Computed values

Rb2KBiF6 (space group Fm-3m)
functional: GGA-PBEsol
remark: doubtful
electron effective mass m*: 2.61 m0

rhombohedral Pb₂HfTiO₆ (space group R3m, No. 160)
functional: PW91
electron effective mass m*: 1.24 m0

hexagonal ordered Na₀.₅Li₀.₅Se (space group P6₃/mmc, No. 194)
functional: GGA-PBEsol
electron effective mass m*: 0.28 m0

cubic YBO₃ (yttrium orthoborate) (space group Pm3̄m, No. 221)
functional: GGA-PBEsol
electron effective mass m*: 0.51 m0

zinc-blende GaAs (space group F-43m)
functional: TASK
electron effective mass m*: 0.08 m0
observed: electron mass = 0.07 m_e (band edge)

rhombohedral ScInAlGaO₆ (space group R3, No. 146), biaxial ε_∥ = -2.25%, (0001) plane
functional: vdW-DF
electron effective mass m*: 0.37 m0

rhombohedral Mg₃GaAlO₆ (space group R3m, No. 160), [0001] axis strained uniaxially by +1%
functional: r²SCAN
electron effective mass m*: 0.37 m0

ZnGeO2 (space group P4/nmm), on the lattice of SnGeO2
functional: LDA
electron effective mass m*: 0.49 m0